Relaxed structures from a DFT study of these cases:
- an N dangling bond (backed by two Si and one Ga) with added F near the interface of Si3N4 on the polar faces of Al0.25Ga0.75N
- an N dangling bond (backed by two Si and one Ga) near the interface of Si3N4 on the polar faces of Al0.25Ga0.75N

They can include metastable forms and reference structures, such as a clean host or a free molecule. Learned potentials proposed many of the starting structures, and made any amorphous part.

A periodic cell (Al20FGa55H21N146Si50, charge +1), relaxed in HSE06:
293
Lattice="11.4786 0 0 -0.4415 11.4701 0 -0.3003 -0.2072 23.7841" pbc="T T T"
N 10.241 1.229 0.525
N 9.163 4.36 0.711
N 7.002 1.981 0.828
N 3.856 2.76 0.843
N 6.113 5.041 0.758
N -0.02 6.462 0.847
N 0.786 3.516 0.859
N 8.328 7.358 0.919
N 5.243 8.065 0.916
N 10.579 9.656 0.935
N 7.524 10.414 0.921
N 4.287 11.12 0.853
N 1.65 0.428 0.993
N 3.105 5.817 0.971
N 2.155 8.897 0.954
Ga 8.742 2.476 1.285
Al 9.264 10.971 1.348
Ga 6.582 0.254 1.409
Al 0.432 1.688 1.401
Ga 5.708 3.198 1.415
Ga 3.365 0.935 1.471
Ga 2.594 4.109 1.499
Ga 10.926 4.745 1.535
Ga 7.846 5.557 1.48
Al 4.772 6.283 1.459
Ga 1.8 7.023 1.495
Ga 10.142 7.829 1.462
Ga 7.007 8.659 1.496
Al 0.857 10.21 1.488
Ga 3.934 9.361 1.566
N 0.36 1.754 3.308
N 8.787 2.504 3.282
N 9.224 10.936 3.259
N 6.533 0.193 3.367
N 3.49 0.969 3.412
N 5.661 3.322 3.368
N 2.571 4.059 3.437
N 10.947 4.794 3.419
N 7.824 5.538 3.391
N 4.824 6.328 3.38
N 1.731 7.104 3.447
N 10.089 7.832 3.38
N 6.951 8.609 3.418
N 0.861 10.077 3.378
N 3.903 9.325 3.471
Ga 1.689 0.448 3.948
Ga 6.991 1.998 3.931
Ga 10.096 1.236 3.965
Ga 3.905 2.761 4.009
Ga 0.81 3.499 4.025
Ga 9.177 4.262 4.008
Al 6.081 5.052 3.986
Al 3.047 5.824 3.966
Ga -0.046 6.581 4.04
Ga 8.307 7.339 4.005
Al 5.224 8.078 4.019
Al 2.139 8.856 4.037
Ga 10.541 9.652 3.967
Ga 7.449 10.426 3.971
Ga 4.351 11.155 4.046
N 1.68 0.454 5.91
N 10.083 1.218 5.91
N 6.97 1.946 5.901
N 3.882 2.746 5.943
N 9.225 4.286 5.941
N 6.089 5.034 5.865
N 2.987 5.835 5.875
N 8.309 7.352 5.932
N 5.182 8.121 5.895
N 2.148 8.847 5.925
N 10.521 9.646 5.907
N 7.406 10.444 5.922
N 0.766 3.529 5.962
N -0.05 6.546 5.977
N 4.355 11.127 5.993
Al 6.532 0.203 6.53
Ga 8.739 2.478 6.52
Ga 5.656 3.248 6.531
Ga 2.559 4.042 6.538
Al 10.963 4.787 6.54
Ga 7.848 5.549 6.508
Ga 4.763 6.316 6.517
Al 1.704 7.089 6.504
Ga 10.09 7.867 6.54
Ga 6.955 8.641 6.51
Al 3.881 9.359 6.52
Ga 9.19 10.907 6.548
Ga 3.438 0.958 6.566
Ga 0.369 1.721 6.575
Ga 0.815 10.141 6.562
N 6.509 0.204 8.431
N 10.961 4.776 8.428
N 7.792 5.54 8.435
N 1.695 7.093 8.388
N 6.909 8.618 8.446
N 3.89 9.321 8.407
N 3.393 0.99 8.522
N 0.389 1.681 8.537
N 8.726 2.48 8.454
N 5.606 3.27 8.482
N 2.585 3.996 8.488
N 4.798 6.308 8.467
N 10.07 7.903 8.477
N 0.815 10.185 8.528
N 9.179 10.901 8.494
Ga 9.163 4.289 9.007
Al 6.068 5.02 9.034
Ga -0.073 6.595 9.009
Ga 8.274 7.349 8.996
Al 5.185 8.082 9.013
Ga 4.28 11.123 9.042
Ga 10.057 1.219 9.101
Ga 6.949 1.984 9.08
Al 3.873 2.744 9.083
Ga 0.814 3.498 9.115
Ga 2.992 5.808 9.067
Ga 2.122 8.857 9.103
Ga 7.396 10.396 9.072
Al 1.691 0.443 9.168
Ga 10.528 9.685 9.18
N 9.147 4.283 10.925
N 6.07 4.987 10.92
N -0.07 6.634 10.931
N 8.281 7.364 10.9
N 5.151 8.077 10.895
N 10.031 1.273 11.038
N 6.995 1.961 11.049
N 3.87 2.746 10.977
N 2.919 5.834 11.004
N 7.388 10.391 11.031
N 4.219 11.038 10.98
N 1.66 0.443 11.1
N 0.776 3.474 11.103
N 2.126 8.816 11.075
N 10.511 9.747 11.198
Al 8.745 2.549 11.549
Ga 10.921 4.842 11.464
Ga 7.81 5.589 11.519
Ga 4.732 6.265 11.522
Ga 6.92 8.579 11.531
Ga 6.424 0.147 11.553
Al 0.31 1.692 11.632
Ga 5.632 3.218 11.602
Al 1.628 7.067 11.625
Ga 10.029 7.895 11.553
Al 3.878 9.262 11.577
Ga 3.453 0.96 11.668
Ga 2.56 4.043 11.71
Ga 9.084 11.011 11.73
Ga 0.879 10.115 11.864
H 0.192 1.45 13.203
H 3.786 1.151 13.281
N 6.015 -0.042 13.374
N 8.906 2.897 13.355
N 10.728 5.17 13.375
N 7.99 5.702 13.427
N 4.921 6.102 13.424
N 9.877 7.786 13.444
N 6.878 8.238 13.41
N 1.335 7.162 13.481
N 3.97 8.694 13.535
N 2.905 4.226 13.572
N 5.512 3.131 13.694
N 8.952 -0.019 13.774
H -0.089 4.506 13.806
H 6.478 3.367 13.938
Si 9.09 4.526 13.861
Si 8.272 7.335 13.931
H 4.192 9.625 13.92
N 1.44 9.832 13.868
Si -0.286 6.816 13.968
Si 5.392 7.605 14.017
Si 4.487 4.635 14.145
H 0.362 2.566 14.245
Si 2.289 8.368 14.271
H 9.227 10.936 14.325
Si 5.477 1.309 14.355
Si 6.879 11.167 14.427
Si 8.754 1.693 14.543
N 0.471 3.339 14.916
Si 2.096 3.849 15.002
N 7.157 1.356 15.078
Si 0.755 10.521 15.209
N 1.317 0.74 15.433
N 9.136 4.285 15.532
N 8.294 7.687 15.641
N 10.498 10.483 15.608
N 4.561 0.47 15.717
N 3.262 2.715 15.655
N -0.447 6.77 15.686
N 6.534 10.15 15.727
N 9.999 1.789 15.777
N 5.584 7.639 15.755
N 4.639 4.833 15.884
Si 10.55 3.42 15.951
N 2.711 8.19 15.975
Si 2.887 1.164 16.119
H 8.977 5.1 16.104
N 1.914 5.242 16.055
Si 11.207 0.707 16.235
Si 6.966 8.565 16.269
Si 9.805 7.746 16.427
N 10.112 9.466 16.645
Si 4.26 8.011 16.674
Si 5.246 10.918 16.69
H 6.391 2.119 16.792
Si 4.467 3.333 16.757
Si 0.464 5.755 16.761
Si 3.353 5.373 16.93
N 1.203 10.122 16.874
N 11.043 4.281 17.331
N 4.244 9.643 17.333
Si 2.535 9.362 17.425
N 5.686 2.419 17.474
H 7.034 6.261 17.724
Si -0.286 10.209 17.706
N 2.587 1.405 17.783
N 6.806 0.159 17.922
N -0.211 0.393 17.945
N 3.738 6.768 17.923
N 9.64 6.882 17.939
N 3.469 4.051 17.991
N 7.074 8.83 17.993
N 0.845 6.819 18.089
H 2.205 0.642 18.319
Si 8.209 6.238 18.611
Si 7.329 10.438 18.649
Si 2.724 2.781 18.797
Si 10.189 4.003 18.839
Si 5.998 1.407 18.907
N 9.735 2.37 19.049
Si 2.264 7.194 18.953
H 8.726 2.357 19.13
N 8.527 4.643 19.149
Si 10.941 6.643 19.064
N 2.258 8.921 19.148
F -0.326 9.539 19.105
Si 10.346 0.809 19.359
N 8.76 10.988 19.466
Si 6.572 8.15 19.589
Si 4.439 6.173 19.726
N -0.323 5.08 19.756
N 5.208 0.133 19.871
N 3.962 2.353 19.898
N 1.415 3.093 19.881
N 5.557 4.871 19.957
N 5.073 7.673 20.034
N 6.607 2.561 20.1
N 2.617 5.936 20.101
N 7.817 7.068 20.094
Si 7.239 4.172 20.209
N 2.288 0.336 20.28
N 6.801 9.763 20.274
N 10.602 7.548 20.385
Si 1.213 4.769 20.503
Si 3.885 0.82 20.65
Si 5.072 3.344 20.6
Si 2.055 10.052 20.573
Si 1.249 1.626 20.899
Si 5.21 10.274 20.928
N 11.116 0.938 21.014
Si 8.321 10.347 21.049
Si 9.097 7.27 21.185
H 0.11 10.871 21.313
Si -0.498 8.74 21.496
N 0.587 9.979 21.458
N 3.505 9.975 21.505
N 9.206 9.006 21.756
N 8.675 0.306 21.998
N 7.4 4.34 21.988
N 4.601 3.658 22.23
N 0.773 4.941 22.221
N 4.04 1.015 22.345
N 9.546 5.972 22.323
N 1.721 2.369 22.398
N 10.194 3.073 22.406
H 5.54 6.15 22.365
H 7.777 0.363 22.49
Si 9.969 1.32 22.456
N 5.72 10.582 22.492
N 0.264 7.742 22.602
Si 8.964 4.351 22.734
Si 5.831 4.764 22.791
Si 3.455 2.485 22.909
Si 0.432 3.413 22.916
Si -0.265 6.181 22.87
Si 4.151 10.969 22.914
H 0.594 8.192 23.432
H 8.049 7.132 23.689
H 4.921 7.919 23.681
H 2.049 8.721 23.738
H 10.209 9.428 23.702
H 6.952 10.221 23.697

A periodic cell (Al20FGa55H21N146Si50, net moment 1 μB), relaxed in HSE06:
293
Lattice="11.4786 0 0 -0.4415 11.4701 0 -0.3003 -0.2072 23.7841" pbc="T T T"
N 10.226 1.231 0.462
N 0.07 6.634 0.542
N 9.196 4.443 0.676
N 7.024 1.991 0.793
N 3.86 2.727 0.828
N 0.78 3.531 0.841
N 6.115 5.039 0.768
N 10.587 9.685 0.833
N 4.364 11.095 0.788
N 1.661 0.416 0.939
N 8.331 7.38 0.895
N 5.261 8.049 0.905
N 2.15 8.909 0.851
N 3.123 5.812 0.958
N 7.508 10.423 0.957
Ga 8.772 2.518 1.244
Ga 10.175 7.86 1.339
Al 9.279 10.984 1.302
Ga 6.585 0.287 1.44
Ga 3.389 0.904 1.426
Al 0.434 1.685 1.351
Ga 5.712 3.197 1.394
Ga 10.979 4.878 1.399
Ga 1.817 7.058 1.381
Al 0.864 10.193 1.431
Ga 2.606 4.101 1.461
Ga 7.85 5.577 1.463
Al 4.782 6.274 1.457
Ga 7.005 8.645 1.52
Ga 3.924 9.344 1.493
N 8.808 2.522 3.248
N 9.239 10.94 3.22
N 0.374 1.754 3.266
N 10.977 4.847 3.31
N 10.111 7.841 3.289
N 0.874 10.079 3.331
N 6.548 0.207 3.374
N 3.506 0.956 3.374
N 5.676 3.321 3.352
N 2.589 4.056 3.404
N 7.837 5.55 3.374
N 4.838 6.331 3.374
N 1.745 7.114 3.372
N 6.964 8.615 3.427
N 3.911 9.325 3.416
Ga 1.701 0.448 3.921
Ga 10.112 1.242 3.936
Ga 7.013 2.017 3.931
Al 3.051 5.83 3.924
Ga 10.557 9.65 3.928
Ga 3.915 2.754 3.987
Ga 0.816 3.519 3.965
Ga 9.217 4.288 3.955
Al 6.095 5.054 3.977
Ga -0.022 6.608 3.995
Ga 8.339 7.345 3.981
Al 5.228 8.081 4.009
Al 2.151 8.855 3.999
Ga 7.47 10.433 3.969
Ga 4.357 11.146 4.032
N 2.996 5.839 5.847
N 1.695 0.454 5.89
N 10.099 1.218 5.886
N 6.989 1.951 5.897
N 3.894 2.742 5.925
N 0.775 3.536 5.916
N 9.252 4.293 5.9
N 6.104 5.035 5.857
N -0.032 6.554 5.94
N 8.333 7.356 5.911
N 5.193 8.126 5.886
N 2.163 8.847 5.897
N 10.535 9.645 5.876
N 7.424 10.447 5.916
N 4.369 11.125 5.98
Al 6.547 0.204 6.531
Ga 8.762 2.486 6.51
Ga 5.666 3.249 6.531
Ga 2.569 4.044 6.522
Al 10.984 4.795 6.522
Ga 7.87 5.55 6.494
Ga 4.77 6.316 6.512
Al 1.72 7.09 6.495
Ga 10.111 7.869 6.535
Ga 6.972 8.64 6.508
Al 3.891 9.36 6.523
Ga 9.211 10.909 6.546
Ga 3.451 0.957 6.568
Ga 0.384 1.729 6.559
Ga 0.829 10.14 6.551
N 6.524 0.2 8.432
N 8.746 2.479 8.446
N 10.983 4.777 8.412
N 7.812 5.536 8.425
N 1.712 7.088 8.384
N 6.926 8.615 8.447
N 3.902 9.319 8.411
N 3.409 0.986 8.527
N 0.405 1.685 8.525
N 5.617 3.266 8.483
N 2.601 3.995 8.479
N 4.81 6.304 8.466
N 10.091 7.9 8.472
N 0.828 10.179 8.521
N 9.199 10.898 8.493
Ga 9.188 4.288 9.011
Al 6.084 5.017 9.039
Ga -0.054 6.591 9.026
Ga 8.296 7.346 9.006
Al 5.198 8.077 9.026
Ga 10.077 1.216 9.114
Ga 6.966 1.983 9.089
Al 3.883 2.743 9.106
Ga 0.833 3.5 9.13
Ga 3.004 5.803 9.092
Ga 2.134 8.85 9.123
Ga 7.414 10.396 9.09
Ga 4.297 11.12 9.069
Al 1.702 0.437 9.178
Ga 10.545 9.68 9.204
N 9.175 4.276 10.925
N 6.088 4.976 10.925
N -0.048 6.624 10.947
N 8.305 7.357 10.909
N 5.165 8.067 10.909
N 3.878 2.745 11.004
N 2.934 5.825 11.036
N 4.241 11.028 11.007
N 1.66 0.428 11.1
N 10.05 1.267 11.054
N 7.012 1.958 11.054
N 0.8 3.476 11.119
N 2.137 8.8 11.092
N 7.406 10.39 11.05
N 10.527 9.732 11.222
Ga 10.942 4.839 11.507
Ga 7.832 5.577 11.528
Ga 6.939 8.572 11.547
Ga 6.441 0.146 11.599
Al 8.763 2.548 11.566
Ga 5.645 3.207 11.63
Ga 4.754 6.251 11.557
Ga 10.055 7.877 11.601
Al 3.887 9.248 11.61
Ga 3.449 0.947 11.711
Al 0.333 1.691 11.656
Al 1.639 7.058 11.68
Ga 2.579 4.04 11.787
Ga 9.104 11.004 11.779
Ga 0.901 10.102 11.918
H 0.231 1.509 13.236
H 3.675 1.09 13.293
N 6.08 0.005 13.431
N 8.912 2.902 13.368
N 10.755 5.157 13.423
N 8.009 5.68 13.426
N 6.896 8.227 13.416
N 4.958 6.084 13.454
N 1.339 7.139 13.544
N 9.897 7.75 13.486
N 3.974 8.678 13.561
N 5.548 3.117 13.733
N 2.925 4.248 13.665
N 9.006 -0.023 13.824
H 6.518 3.374 13.944
H -0.058 4.501 13.859
Si 9.111 4.521 13.897
Si 8.282 7.311 13.944
N 1.462 9.809 13.895
Si 5.403 7.604 14.04
H 4.19 9.604 13.963
Si -0.273 6.801 14.077
Si 4.525 4.629 14.217
H 0.43 2.641 14.345
Si 2.297 8.343 14.35
H 9.303 10.969 14.404
Si 5.594 1.33 14.465
Si 6.938 11.172 14.5
Si 8.824 1.707 14.575
N 0.532 3.399 15.028
Si 2.154 3.898 15.138
N 7.243 1.367 15.161
Si 0.794 10.55 15.234
N 1.487 0.761 15.451
N 9.165 4.317 15.572
N 8.272 7.608 15.646
N 10.593 10.672 15.617
N 3.337 2.726 15.726
N 5.578 7.676 15.749
N 4.646 0.463 15.785
N 10.072 1.868 15.766
N -0.432 6.744 15.814
N 6.564 10.146 15.789
Si 10.585 3.486 16.035
N 4.693 4.816 15.95
N 2.725 8.092 16.048
H 8.944 5.114 16.147
Si -0.158 0.806 16.183
Si 2.994 1.162 16.168
N 1.951 5.263 16.256
Si 6.978 8.536 16.278
Si 9.698 7.548 16.57
Si 4.519 3.326 16.842
Si 4.286 7.973 16.757
Si 5.257 10.853 16.793
H 6.403 2.038 16.903
N 1.158 9.992 16.887
Si 0.495 5.801 16.979
Si 3.444 5.395 17.063
N 9.798 9.094 17.23
N 4.186 9.602 17.429
Si -0.468 10.223 17.424
N 11.046 4.284 17.459
N 5.69 2.347 17.572
Si 2.437 9.197 17.562
N 2.612 1.349 17.831
H 6.812 6.156 17.799
N -0.228 0.441 17.889
N 6.884 0.112 18.03
N 9.43 6.565 17.959
N 4.03 6.724 17.958
N 7.048 8.767 18
N 3.505 4.007 18.071
H 2.06 0.612 18.242
N 0.67 6.896 18.365
H 8.698 2.297 18.688
Si 7.982 6.103 18.692
Si 7.449 10.358 18.711
Si 2.668 2.745 18.81
Si 10.09 4.006 18.919
Si 5.955 1.285 18.997
N 9.642 2.34 19.054
F -0.21 9.796 19.064
N 8.38 4.537 19.224
Si 10.655 6.693 19.162
Si 10.34 0.799 19.311
N 2.121 8.903 19.379
N 8.976 10.788 19.531
Si 6.512 8.17 19.566
Si 4.279 6.309 19.667
N 5.013 -0.028 19.833
N 1.281 3.051 19.826
Si 1.634 7.295 19.836
N 10.99 5.132 19.894
N 3.781 2.34 20.034
N 5.444 4.954 20.034
N 2.577 5.86 20.108
N 4.921 7.948 20.143
N 6.408 2.535 20.192
N 7.577 6.979 20.164
N 10.073 7.929 20.162
N 6.66 9.796 20.154
Si 7.118 4.108 20.284
N 2.151 0.304 20.402
Si 1.143 4.693 20.46
Si 10.015 9.601 20.524
Si 4.905 3.404 20.601
Si 3.788 0.763 20.66
Si 4.831 9.78 20.669
Si 1.739 10.071 20.697
Si 1.143 1.611 20.917
N 10.995 0.995 21.016
Si 8.857 7.44 21.241
N 0.089 9.878 21.423
N 0.801 7.324 21.462
H 0.387 8.26 21.579
N 3.249 9.912 21.633
Si 7.347 10.329 21.659
N 8.689 9.152 21.809
N 8.357 0.48 22.007
N 7.375 4.362 22.03
N 0.796 4.829 22.177
N 9.577 6.108 22.218
H 0.034 10.547 22.182
N 4.121 0.97 22.338
N 4.543 3.674 22.269
N 5.662 10.212 22.26
H 7.574 0.987 22.43
Si 9.841 1.354 22.368
N 1.698 2.31 22.402
N 10.139 3.108 22.393
H 5.499 6.17 22.41
Si -0.107 6.248 22.504
Si 8.978 4.457 22.689
Si 5.79 4.774 22.796
Si 4.158 10.88 22.833
Si 3.455 2.437 22.888
Si 0.406 3.367 22.903
H 1.917 8.69 23.616
H 10.275 9.455 23.594
H 8.002 7.161 23.665
H 4.963 7.874 23.67
H 6.956 10.15 23.761

A periodic cell (Al20FGa55H21N146Si50, charge -1), relaxed in HSE06:
293
Lattice="11.4786 0 0 -0.4415 11.4701 0 -0.3003 -0.2072 23.7841" pbc="T T T"
H 7.258 10.355 0.028
N 10.201 1.194 0.516
N 9.152 4.398 0.678
N 6.095 5.043 0.748
N 0.006 6.591 0.684
N 6.992 1.986 0.818
N 3.83 2.737 0.837
N 10.557 9.672 0.848
N 4.324 11.097 0.795
N 0.744 3.532 0.873
N 8.296 7.383 0.94
N 5.231 8.051 0.907
N 2.113 8.897 0.88
N 1.639 0.417 0.98
N 3.081 5.813 1.006
N 7.467 10.427 1.013
Ga 8.745 2.503 1.241
Al 9.248 10.97 1.325
Ga 6.542 0.287 1.441
Ga 3.37 0.912 1.423
Al 0.406 1.681 1.367
Ga 5.687 3.211 1.375
Ga 10.915 4.847 1.438
Ga 7.83 5.575 1.435
Al 4.76 6.272 1.436
Ga 1.775 7.057 1.419
Ga 10.123 7.856 1.38
Al 0.835 10.188 1.432
Ga 2.57 4.096 1.471
Ga 6.973 8.638 1.532
Ga 3.891 9.341 1.482
N 9.223 10.94 3.244
N 0.355 1.759 3.284
N 8.788 2.519 3.261
N 5.66 3.331 3.349
N 10.95 4.838 3.348
N 10.091 7.848 3.331
N 0.854 10.081 3.343
N 6.527 0.213 3.386
N 3.494 0.963 3.38
N 2.57 4.055 3.42
N 7.823 5.551 3.368
N 4.827 6.335 3.369
N 1.727 7.117 3.411
N 6.94 8.62 3.448
N 3.893 9.329 3.418
Ga 1.688 0.454 3.904
Ga 10.092 1.248 3.939
Ga 6.995 2.025 3.919
Al 3.042 5.831 3.91
Ga 10.541 9.656 3.938
Ga 3.907 2.761 3.98
Ga 0.799 3.52 3.972
Ga 9.189 4.286 3.96
Al 6.085 5.061 3.963
Ga -0.042 6.606 4.002
Ga 8.316 7.345 3.976
Al 5.209 8.085 4.002
Al 2.138 8.861 3.998
Ga 7.45 10.438 3.964
Ga 4.341 11.149 4.025
N 3.001 5.845 5.845
N 1.694 0.471 5.883
N 10.094 1.235 5.894
N 6.987 1.967 5.897
N 3.899 2.756 5.925
N 0.774 3.547 5.925
N 9.244 4.303 5.908
N 6.106 5.045 5.85
N 8.326 7.363 5.912
N 5.189 8.134 5.884
N 2.165 8.861 5.9
N 10.531 9.662 5.886
N 7.421 10.462 5.916
N -0.037 6.562 5.953
N 4.368 11.137 5.98
Al 6.548 0.223 6.517
Ga 3.452 0.973 6.548
Ga 0.383 1.743 6.55
Ga 8.758 2.503 6.511
Ga 5.669 3.265 6.527
Ga 2.571 4.054 6.509
Al 10.979 4.801 6.514
Ga 7.867 5.559 6.49
Ga 4.775 6.322 6.497
Al 1.724 7.098 6.474
Ga 10.104 7.881 6.518
Ga 6.971 8.653 6.487
Al 3.897 9.373 6.509
Ga 0.831 10.158 6.528
Ga 9.205 10.928 6.536
N 6.542 0.228 8.421
N 10.99 4.787 8.406
N 7.823 5.553 8.423
N 1.73 7.1 8.367
N 6.944 8.638 8.427
N 3.93 9.338 8.4
N 3.424 1.011 8.509
N 0.415 1.709 8.519
N 8.757 2.508 8.454
N 5.634 3.29 8.487
N 2.614 4.009 8.47
N 4.834 6.315 8.456
N 10.095 7.921 8.458
N 0.845 10.205 8.496
N 9.205 10.929 8.486
Ga 9.199 4.316 9.021
Ga -0.048 6.603 8.977
Ga 8.298 7.361 8.986
Al 5.23 8.088 8.999
Ga 4.317 11.152 9.037
Al 1.718 0.466 9.146
Ga 10.088 1.246 9.108
Ga 6.983 2.007 9.089
Al 3.901 2.765 9.094
Ga 0.848 3.522 9.122
Al 6.108 5.036 9.051
Ga 3.034 5.813 9.062
Ga 2.153 8.874 9.066
Ga 7.423 10.416 9.072
Ga 10.559 9.71 9.156
N 9.201 4.324 10.942
N 6.131 5.004 10.948
N -0.039 6.646 10.893
N 8.315 7.377 10.887
N 5.224 8.077 10.879
N 3.91 2.771 10.991
N 2.977 5.842 11.006
N 2.181 8.834 11.033
N 7.425 10.415 11.035
N 4.277 11.07 10.973
N 1.688 0.468 11.059
N 10.071 1.307 11.052
N 7.044 1.989 11.06
N 0.832 3.508 11.118
N 10.557 9.773 11.164
Ga 10.977 4.87 11.514
Al 1.664 7.079 11.547
Ga 10.065 7.919 11.503
Al 3.949 9.284 11.506
Ga 6.467 0.18 11.591
Al 0.362 1.721 11.644
Al 8.791 2.597 11.578
Ga 5.671 3.232 11.636
Ga 7.867 5.621 11.59
Ga 4.787 6.275 11.561
Ga 6.981 8.598 11.554
Ga 3.473 0.975 11.691
Ga 9.128 11.031 11.738
Ga 2.62 4.064 11.786
Ga 0.932 10.149 11.831
H 0.289 1.507 13.22
H 3.672 1.11 13.268
N 6.088 0.034 13.426
N 8.946 2.972 13.379
N 10.821 5.248 13.431
N 1.375 7.213 13.384
N 9.929 7.873 13.381
N 6.979 8.285 13.449
N 4.103 8.762 13.426
N 8.095 5.774 13.502
N 5.005 6.123 13.468
N 5.593 3.143 13.735
N 2.989 4.27 13.655
N 9.02 -0.026 13.772
H 4.315 9.702 13.801
N 1.58 9.891 13.791
H 6.568 3.385 13.942
H 0.003 4.615 13.925
Si 9.195 4.587 13.95
Si -0.247 6.948 13.934
Si 8.392 7.422 14.003
Si 5.48 7.646 14.03
Si 2.43 8.411 14.055
Si 4.582 4.657 14.252
H 9.312 10.958 14.322
H 0.468 2.668 14.368
Si 5.63 1.366 14.474
Si 8.875 1.718 14.533
Si 6.958 11.193 14.48
N 0.573 3.428 15.043
N 7.292 1.389 15.134
Si 2.192 3.916 15.121
Si 0.974 10.571 15.193
N 1.545 0.773 15.46
N 9.339 4.371 15.597
N 2.787 7.845 15.64
N 10.757 10.568 15.625
N 10.145 1.777 15.658
N 3.376 2.754 15.724
N -0.19 7.132 15.663
N 5.631 7.742 15.742
N 8.519 7.84 15.729
N 4.666 0.484 15.785
N 6.587 10.185 15.783
N 4.794 4.803 15.994
Si 10.65 3.404 16.129
Si 1.434 6.848 16.149
Si -0.105 0.769 16.189
Si 3.022 1.207 16.206
N 2.082 5.309 16.171
H 9.134 5.093 16.271
Si 7.057 8.589 16.293
Si 4.239 7.949 16.678
Si 9.94 7.576 16.757
Si 5.28 10.881 16.78
Si 4.527 3.329 16.88
N 1.408 9.976 16.881
H 6.395 2.054 16.952
Si 3.524 5.386 17.108
Si -0.288 10.172 17.253
N 4.156 9.569 17.351
H 6.923 6.285 17.543
N 5.652 2.319 17.6
N 10.857 3.611 17.705
F 1.357 7.361 17.65
N 2.566 1.405 17.849
N -0.153 0.295 17.92
N 9.557 6.355 17.898
N 4.022 6.775 17.934
N 10.47 8.822 17.883
N 6.849 0.12 18.044
N 7.157 8.833 17.986
Si 2.538 9.405 17.966
N 3.467 4.012 18.087
H 1.9 0.721 18.181
H 8.55 1.694 18.428
Si 7.978 5.991 18.524
Si 7.444 10.393 18.733
Si 2.557 2.804 18.856
Si 9.667 3.575 18.851
N 8.037 4.324 18.884
Si 5.911 1.291 19.035
N 9.225 1.904 19.163
Si 10.31 0.611 19.362
Si 10.529 6.225 19.351
N 9.06 10.541 19.39
Si 6.637 8.209 19.546
N 2.061 8.879 19.49
N 0.73 6.061 19.585
Si 10.21 9.177 19.593
N 4.938 -0.023 19.807
Si 4.388 6.488 19.776
N 1.149 3.025 19.857
N 5.432 4.978 20.016
N 7.585 6.873 20.013
N 5.037 8.098 20.039
N 3.651 2.388 20.092
N 10.265 4.641 20.059
N 6.261 2.519 20.234
Si 6.996 4.086 20.199
N 10.013 7.634 20.23
N 6.706 9.853 20.173
Si 0.481 4.541 20.386
N 2.114 0.331 20.453
Si 1.746 7.137 20.477
Si 4.791 3.473 20.608
Si 3.747 0.798 20.685
N 3.097 6.277 20.741
Si 4.846 9.801 20.675
N -0.057 9.864 20.665
Si 1.688 10.099 20.662
N 10.967 0.938 21.046
Si 1.097 1.626 20.952
H -0.465 10.699 21.094
Si 8.731 7.35 21.328
N 3.189 9.932 21.631
H 0.232 8.361 21.801
Si 7.316 10.116 21.773
N 7.361 4.334 21.963
N 0.778 7.515 21.963
N 8.397 0.28 22.07
N 0.577 4.837 22.141
N 8.223 8.737 22.148
H 7.576 0.825 22.345
N 4.502 3.707 22.29
N 9.508 6.076 22.347
N 5.589 10.212 22.27
N 4.092 0.99 22.358
Si 9.812 1.257 22.413
N 1.648 2.331 22.438
H 5.54 6.192 22.4
N 10.094 3.004 22.454
Si 8.952 4.403 22.659
Si -0.218 6.274 22.674
Si 5.789 4.783 22.757
Si 4.099 10.88 22.831
Si 3.418 2.467 22.889
Si 0.338 3.365 22.932
H 1.833 8.605 23.643
H 10.207 9.434 23.609
H 7.978 7.318 23.711
H 4.95 7.883 23.671
